[RPBE] isolated Rh adatom at an Ta-alloyed B-type step edge on Rh(111) (Ta in alternate edge sites) (remark: the same calculation in r2SCAN+rVV10 missed its lab check on barriers; the added element's arrangement is assumed): upper-terrace surface diffusion activation energy, hop mechanism = 0.212 eV, step-edge diffusion barrier (hopping along the step's foot) = 0.784 eV, E_hop for descent over the step (from the upper edge) = 0.395 eV, Ehrlich–Schwoebel barrier for hopping (step-descent saddle energy minus terrace saddle energy) = -0.340 eV, downhill exchange barrier at the step, from the upper edge = 0.316 eV, EES (exchange), descent saddle relative to terrace saddle = -0.419 eV
[r2SCAN+rVV10//rev-vdW-DF2] scission of SiFI* into SiF* and I* on Si-terminated MnP-type RhSi(011) (cell axes ordered b < a < c) (remark: the same calculation in rev-vdW-DF2 missed its lab check): activation energy from the adsorbed reactant = 0.40 eV
[ωB97X-D3(BJ)] gaseous TaClBr2⁺, doublet, cation of: dibromochlorotantalum: zero-point energy EZP = 0.082 eV
[r2SCAN with spin–orbit coupling] Nb5Ge3 [P63/mcm], r2SCAN structure: specific Sharvin conductance, (0001) plane = 0.290 ×10¹⁵ S/m², specific Sharvin conductance, (10-10) plane = 0.206 ×10¹⁵ S/m², specific Sharvin conductance, (11-20) plane = 0.208 ×10¹⁵ S/m², specific Sharvin conductance, (10-11) plane = 0.268 ×10¹⁵ S/m²
[ωB97M-V//ωB97X-D3(BJ)] gaseous AlMe2(nBu), name: butyldimethylaluminium: IP_vert = 9.05 eV, adiabatic ionisation potential (AIP) = 8.14 eV
[transition-state theory on r2SCAN+rVV10] amorphous HfO2 with 6.7 OH per nm², reaction O-H* + Hf(MeCp)2Me2 → O-Hf(MeCp)2Me* + CH4 (Hf(MeCp)2Me2 = dimethylbis(methylcyclopentadienyl)hafnium), 1.19 nm² cell, gas at 10 Pa (remark: not checked against measurements; one patch of a glass that a learned potential made): Arrhenius-form activation energy for release of the gaseous product from the surface at 250 °C = 0.17 eV, log10(A_des / s⁻¹) for the gaseous product at 250 °C = 12.9, log10[k_des(product) (s⁻¹)] at 250 °C = 11.3
[CCSD(T)//ωB97X-D3(BJ)] dissociative electron attachment to gas-phase CHFClI yielding I⁻ and CHFCl (remark: not checked against measurements): thermodynamic energy threshold E_thr at 0 K = -0.90 eV
[RPBE on rescaled r2SCAN geometries (VASP)] cubic gold (Au) [Fm-3m], aluminum replacing gold at the intrinsic stacking fault on the (111) plane (remark: not checked against measurements): segregation energy at the site closest to the fault plane (negative = bound) = -0.024 eV
[rev-vdW-DF2//r2SCAN+rVV10] otherwise clean silicon(001)-2×1 with one tin atom in the nearest like top site not bonded to the site, reaction Cl* + H* → HCl(g) (recombinative desorption) at the two atoms of one dimer (Si-Cl and Si-H), 2.36 nm² supercell (remark: r2SCAN+rVV10 missed its lab check on barriers; no saddle was found): forward reaction barrier, Ea,fwd = 2.63 eV
[rev-vdW-DF2//r2SCAN+rVV10] clean Cu(111), reaction MoO2Cl2 → MoO2Cl* + Cl* at a full inhibitor layer of ethanol (bound by EtOH → C2H5O* + ½ H2; 4.7 per nm²), surface cell area 1.48 nm² (remark: not checked against measurements): ETS − E(separated reactants) = -1.42 eV, activation barrier relative to the adsorbed state = -0.05 eV, shift of the transition-state energy by the inhibitor, inhibited less uninhibited surface, each at its best site = -0.67 eV, reaction energy to the adsorbed products, relative to the separated reactants = -1.59 eV
[r2SCAN+rVV10] clean Ru(0001), reaction Ru(tmm)(CO)3 → C7H5O3Ru* + H* (by C-H scission; Ru(tmm)(CO)3 = tricarbonyl(trimethylenemethane)ruthenium) at a full inhibitor layer of 1,3-dimethylimidazol-2-ylidene (bound by IMe → C5H7N2* + ½ H2; 3.8 per nm²), surface cell area 1.57 nm² (remark: not checked against measurements; from a constrained structure, not a true saddle): ETS − E(separated reactants) = 3.58 eV, activation barrier relative to the adsorbed state = 4.12 eV, shift of the transition-state energy by the inhibitor, inhibited less uninhibited surface, each at its best site = 7.21 eV
[r2SCAN+rVV10] tetragonal (P42/nmc) Hf0.5Zr0.5O2 doped with 6.25 at.% Si (cation basis), epitaxially strained to the (111) plane of the polar phase at 0% biaxial strain, in its own lowest-energy orientation, single Hf15Zr15Si2O64 SQS (remark: the tetragonal cell is distorted, and is tetragonal only on average): ρ = 7.939 g/cc, effective polar vibrational mode frequency = 239 1/cm
[HSE06 + Boltzmann transport with a constant mean free path] orthorhombic Ta5B6 (tantalum boride) [Cmmm], r2SCAN-relaxed structure, a < c < b (remark: the same calculation in r2SCAN missed its lab check): 295 K Hall concentration (unsigned, from the mean Hall coefficient) = 2.20 ×10²² cm⁻³, Hall mobility per nm of mean free path at 295 K = 2.17 cm2/V·s
[HSE06 on r2SCAN geometries] low-density a-InGaZnO4 (ρ = 5.53 g/cm³), O atom (bonded to 1 In and 2 Ga; 3.46 Å from the defect) at an O vacancy holding one H (charge -1; as H on metal; the missing O was bonded to 4 In; nearest metals In at 1.9 Å, In at 2.0 Å, In at 2.5 Å, In at 2.7 Å and Ga at 3.6 Å) (remark: such values missed their lab check; a learned potential made the glass; metals trap two of the electrons, and in HSE06 such forms are almost never as stable as charge +1; includes a lasting rearrangement of the glass): ¹⁷O quadrupolar coupling constant C_Q = 6.08 MHz
[one-shot HSE06 on r2SCAN+rVV10 orbitals and geometries] a free-standing (001) film of 12 cation layers cut from tetragonal (P42/nmc) ZrO2, indexed on a 3.6 × 3.6 × 5.2 Å cell, bare (remark: not checked against measurements): surface energy (mean of both faces) = 1.27 J m⁻², relative energy with the bulk monoclinic (P21/c) phase set to zero = 267.3 meV per cation, energy of the uncleaved crystal above the bulk monoclinic phase (space group P21/c) = 96.6 meV per cation
[HSE06 hybrid DFT] β-gallia [C2/m], Ti-vacancy pair (Ti_{Ga}–V_{Ga}), in the lowest-energy configuration along its migration path (remark: not checked against measurements): relaxation volume ΔV_rel of the -2 charge state, Fermi energy at the valence band edge = 3.0 Å^3, V_rel (q = -2, EF = CBM) = -11.8 Å^3
[PBE0-D3(BJ)//ωB97X-D3(BJ)] electron-impact polar dissociation of Sn(SiH3) gas to SiH3⁻ + Sn⁺ (remark: not checked against measurements): thermodynamic energy threshold E_thr at 0 K = 8.00 eV
[r2SCAN molecular dynamics] Si(100)-(2×1), with one OH and one H on each dimer, and every OH on the same side of the row, then modified (OH replaced by Cl: 3.4 per nm²), recoil ejection of Cl from the surface, kick along the outward normal to the Cl atom, which has 1 Cl-Si bond to the surface and is outermost, 1.18 nm² cell at 0 K, one trajectory after a recoil of 5.035 eV: restoring force on Cl at 10.18 fs = 2.63 eV/Å, restoring force on Cl at 22.53 fs = 2.33 eV/Å, restoring force on Cl at 37.93 fs = 1.82 eV/Å, restoring force on Cl at 55.53 fs = 1.07 eV/Å, restoring force on Cl at 79.73 fs = 0.43 eV/Å, restoring force on Cl at 108.33 fs = 0.19 eV/Å
[LAK on r2SCAN geometries] amorphous indium-gallium oxide (1:1 In:Ga), Ga atom (bonded to 5 O; to 4 O without the defect; 2.49 Å from the defect) at interstitial H (charge -1; as a hydroxyl; nearest metals Ga at 2.5 Å, Ga at 2.5 Å, Ga at 2.5 Å, In at 2.5 Å and Ga at 3.1 Å) (remark: such values missed their lab check; a learned potential made the glass; metals trap two of the electrons, and in HSE06 such forms are almost never as stable as charge +1; includes a lasting rearrangement of the glass): C_Q (e²qQ/h) of ⁷¹Ga = 11.5 MHz
[DFT (PBEsol)] monoclinic (P21/c) HfO2 with Ca on 6.25% of the cation sites and compensating vacancies on 3.12% of the O sites, clamped to the polar phase's (001) plane at -2% biaxial strain, in its own lowest orientation, one quasi-random Hf30Ca2O62 cell (remark: not checked against measurements): shortest lattice parameter of the pseudocubic cell = 4.921 Å, intermediate pseudo-cubic cell parameter = 5.133 Å, pseudocubic long-axis length = 5.374 Å
[PBEsol on r2SCAN+rVV10 geometries] TiO2 in the rutile structure with Al on 2 of the Ti sites and H on 2 of the interstitial sites in 8 formula units, most stable configuration found, cell and ions fully relaxed, P1 symmetry, ideal rutile axes (a ≤ b) (remark: not checked against measurements): average Born effective charge of O along the a axis = -2.51 e, mean Born charge of oxygen in the b direction = -2.56 e, average Born effective charge of O along the c axis = -3.01 e, average Born effective charge of H along the a axis = 0.84 e, mean Born charge of hydrogen in the b direction = 0.60 e, average Born effective charge of H along the c axis = 0.41 e
[DFT (PBEsol)] solute fluorine at the asymmetric Σ75 (3 -4 0)/(2 -11 10) interface between two body-centred cubic molybdenum grains misoriented by 52.2°, lowest-lying configuration found, 2.69 solute atoms nm⁻² (remark: not checked against measurements; the solute changed the boundary's structure; a lower structure may exist): average E_seg per solute atom with respect to the preferred site in bulk Mo, negative if bound = -3.32 eV
[r2SCAN ΔSCF] amorphous HfO2 and amorphous SiO2 between TiN(001) electrodes with 1.7 more O per nm², O atom (bonded to 3 Hf at 2.06 to 2.15 Å; 3.6 Å from the defect's centre; 4.5 Å into the amorphous HfO2 from the electrode's outer plane) at Ti on Hf's site (2.1 Å into the amorphous HfO2 from the electrode's outer plane) in a stack (remark: atoms' shifts narrowly missed their lab check; one small model of the interface; includes a wider rearrangement of the stack; the oxide's binding energies are probably too high): O 1s core-level binding energy referenced to EF and calibrated against one experimental peak = 531.17 eV
[RPBE] the Zr adatom on Zr-terminated P6/mmm Zr4Al3(10-10), ideal cut, lowest-energy termination (remark: not checked against measurements; its lowest form is Zr on Al's site plus Al adatom; uses lower magnetic states in which it wasn't relaxed): E_f,eff (300 °C, stoichiometric bulk reference) = 0.73 eV
[DFT-LDA] wurtzite-type AlN with zinc substituted on 4.17% and vanadium on 2.08% of the cation sites, fully relaxed Al45Zn2VN48 supercell, one special quasi-random structure (remark: the same calculation in r2SCAN+rVV10 missed its lab check): electromechanical coupling factor kt² = 7.7 %
[DFT (PBEsol)] Si_Ir at the Σ3 (111)[1-10] STGB in CsCl-type IrAl, area per solute atom of 0.62 nm² (remark: not checked against measurements; the fracture surfaces are metastable): solute-induced change in the work of separation per solute atom in the Rice-Wang model, lowest-energy site on either fracture surface (negative = embrittling) = -1.94 eV
[r2SCAN meta-GGA] V on Ta's site in amorphous Ta36Si14N50, mean over sites (remark: a learned potential made the glass): net Bader charge of V = 1.42 e, volume of the Bader basin of V = 9.0 Å^3, on-site magnetic moment of V = 1.60 Bohr magnetons, distance from V to its nearest neighbor = 2.01 Å
[PBE0-D3(BJ) on r2SCAN+rVV10 geometries] non-crystalline Si2N2O, one He atom, lowest-energy site in one cell, centered 2.48 Å from the nearest atom of the pristine glass, shortest contact He–O 2.50 Å (remark: not checked against measurements; a learned potential made the glass): binding energy of the dissolved species in the host (free gas as zero, negative if bound) = 0.08 eV
[r2SCAN with spin–orbit coupling + Boltzmann transport with a constant mean free path] rhombohedral Zr3O (zirconium oxide) [R32], cell and coordinates from the r²SCAN meta-GGA (remark: not checked against measurements): relative resistivity change in a transverse magnetic field (orbital effect, averaged over three axes, B times mean free path of 100 T nm) = 4.3 %, relative resistivity change in a transverse magnetic field (orbital effect, averaged over three axes, B times mean free path of 1000 T nm) = 97 %, orbital LMR at B × MFP = 100 T nm (mean of three axes) = 1.9 %, orbital LMR at B × MFP = 1000 T nm (mean of three axes) = 28 %
[harmonic transition-state theory on RPBE//rev-vdW-DF2] the reaction SiI2CH3* → CH3* + SiI2* on Si-terminated PtSi(011) (axes b < a < c): log10 of the forward rate coefficient in s⁻¹ at 200 °C = -2.8, log10 of the forward rate coefficient in s⁻¹ at 300 °C = -0.1, log10 of the forward rate coefficient in s⁻¹ at 400 °C = 1.9, log10 of the reverse rate coefficient in s⁻¹ per surface site at 300 °C, for unit coverages of the reacting species = -1.4
[transition-state theory with Eckart tunneling on r2SCAN-D4//ωB97X-D3(BJ)] protonolysis reaction BCl3(g) + N2H4(g) → BCl2NHNH2(g) + HCl(g) (remark: the same calculation in ωB97M-V missed its lab check on rates): log10 k at 100 °C (high-pressure limit, k in cm³ molecule⁻¹ s⁻¹) = -12.6, log10 k at 200 °C (high-pressure limit, k in cm³ molecule⁻¹ s⁻¹) = -12.8, log10 k at 300 °C (high-pressure limit, k in cm³ molecule⁻¹ s⁻¹) = -12.9, log10 k at 400 °C (high-pressure limit, k in cm³ molecule⁻¹ s⁻¹) = -13.0
[B2GP-PLYP-D3(BJ)//ωB97X-D3(BJ)] gas-phase dissociative attachment (e + RhBr(CO)3 → CO + RhBr(CO)2⁻) (remark: not checked against measurements): thermodynamic energy threshold E_thr at 0 K = -1.05 eV